crystal; symmetry; system; functional; remark; result
Mn5Si3-type Y5Si3; -; ε_[0001] = -1.5%, uniaxial; TPSS; -; density of states within about 0.4 eV of the Fermi energy 0.649 states/eV per atom
WMo5N6; P-3m1, #164; -; PBEsol; -; density of states within about 0.4 eV of the Fermi energy 0.481 states/eV per atom
Ta3FeS6; P6322; -1% uniaxial strain along [0001]; PBEsol; -; "density of states within about 0.4 eV of the Fermi energy 0.362 states/eV per atom; DOS spin polarization near E_F 2.45 %; maximum atom-resolved spin moment 0.342 μ_B; total energy per atom referenced to zero strain 1.013 meV per atom; uniaxial tensile stress (negative in compression) -1.885 GPa"
L10 iron palladium; -; antiferromagnetic order between adjacent (110) planes; r2SCAN+rVV10; doubtful; density of states within about 0.4 eV of the Fermi energy 1.216 states/eV per atom